Computed values

| crystal | method | remark | result |
|---|---|---|---|
| Pt on S's site in free-standing monolayer 2H-MoS2 | rev-vdW-DF2 | a lower bound, as the guest's own compounds aren't counted; not checked against measurements | energy of formation when neutral, molybdenum-rich, taking platinum from its fcc crystal 1.72 eV; energy of formation when neutral, sulfur-rich, taking platinum from its fcc crystal 3.06 eV |
| Mo-substitutional Ti in freestanding ML 2H-MoSe<sub>2</sub> | rev-vdW-DF2 | a lower bound, as the guest's own compounds aren't counted; not checked against measurements | neutral defect formation energy under Mo-rich conditions, with μ_Ti referenced to hcp Ti -0.23 eV; neutral defect formation energy under Se-rich conditions, with μ_Ti referenced to hcp Ti -2.08 eV |